When BaPd2Si in Pnma is calculated with r2SCAN, the Ba 5p PDOS per atom integrated over occupied states is 6.0, the occupied Ba 5p band centre relative to EF is -13.69 eV, the Pd 4d PDOS per atom integrated over occupied states is 9.4, the occupied Pd 4d band centre relative to EF is -3.27 eV, the Si 3p PDOS per atom integrated over occupied states is 3.1 and the occupied Si 3p band centre relative to EF is -3.20 eV. When LaAl3 in P63/mmc is calculated with r2SCAN, the La 5d PDOS per atom integrated over occupied states is 2.4, the occupied La 5d band centre relative to EF is -2.20 eV, the La 4f PDOS per atom integrated over occupied states is 0.2, the occupied La 4f band centre relative to EF is -1.35 eV, the Al 3p PDOS per atom integrated over occupied states is 2.0 and the occupied Al 3p band centre relative to EF is -3.38 eV. When Heusler Pd2MnGe in Fm-3m is calculated with r2SCAN, the Ge 4p PDOS per atom integrated over occupied states is 3.1 and the occupied Ge 4p band centre relative to EF is -4.06 eV. We ran r2SCAN+rVV10 on CH6N6O in P21/c and found that its C 2p PDOS per atom integrated over occupied states is 1.9, its occupied C 2p band centre relative to the VBM is -6.46 eV, its H 1s PDOS per atom integrated over occupied states is 0.5, its occupied H 1s band centre relative to the VBM is -7.56 eV, its O 2p PDOS per atom integrated over occupied states is 4.8 and its occupied O 2p band centre relative to the VBM is -3.12 eV. When Sc2 Sn1 Y1 in P4/mmm, no. 123 is calculated with r2SCAN, the Sn 5p PDOS per atom integrated over occupied states is 3.4 and the occupied Sn 5p band centre relative to EF is -2.51 eV. We ran r2SCAN+rVV10 on C11H19NO in P-1 and found that its C 2p PDOS per atom integrated over occupied states is 2.9, its occupied C 2p band centre relative to the VBM is -5.01 eV, its H 1s PDOS per atom integrated over occupied states is 0.6, its occupied H 1s band centre relative to the VBM is -5.12 eV, its O 2p PDOS per atom integrated over occupied states is 4.7 and its occupied O 2p band centre relative to the VBM is -3.04 eV. When N1 O3 Sr2 Tc1 in Cmcm, no. 63 is calculated with r2SCAN, the Tc 4d PDOS per atom integrated over occupied states is 4.8, the occupied Tc 4d band centre relative to the VBM is -4.27 eV, the O 2p PDOS per atom integrated over occupied states is 5.2, the occupied O 2p band centre relative to the VBM is -3.27 eV, the N 2p PDOS per atom integrated over occupied states is 4.0 and the occupied N 2p band centre relative to the VBM is -4.55 eV. We ran r2SCAN on SrGe(PO4)2 in C2/c and found that its O 2p PDOS per atom integrated over occupied states is 5.1 and its occupied O 2p band centre relative to the VBM is -2.81 eV. We ran r2SCAN on In1 Ir1 Sr1 in C2/m, no. 12 and found that its Ir 5d PDOS per atom integrated over occupied states is 8.3, its occupied Ir 5d band centre relative to EF is -2.48 eV, its In 5s PDOS per atom integrated over occupied states is 1.4, its occupied In 5s band centre relative to EF is -5.65 eV, its In 5p PDOS per atom integrated over occupied states is 2.3 and its occupied In 5p band centre relative to EF is -2.63 eV. When Ag1 Sc1 Te2 in P2/m, no. 10 is calculated with r2SCAN+rVV10, the Te 5p PDOS per atom integrated over occupied states is 4.7 and the occupied Te 5p band centre relative to the VBM is -2.80 eV. When C16H26NiO2S4 in P-1, no. 2 is calculated with r2SCAN+rVV10, the Ni 3d PDOS per atom integrated over occupied states is 8.8, the occupied Ni 3d band centre relative to the VBM is -1.00 eV, the H 1s PDOS per atom integrated over occupied states is 0.7, the occupied H 1s band centre relative to the VBM is -5.58 eV, the C 2p PDOS per atom integrated over occupied states is 2.8 and the occupied C 2p band centre relative to the VBM is -5.44 eV. We ran r2SCAN+rVV10 on Ag2 Bi2 In1 in P2_1/m, no. 11 and found that its Bi 6s PDOS per atom integrated over occupied states is 1.9, its occupied Bi 6s band centre relative to EF is -10.92 eV, its Bi 6p PDOS per atom integrated over occupied states is 3.2 and its occupied Bi 6p band centre relative to EF is -2.94 eV.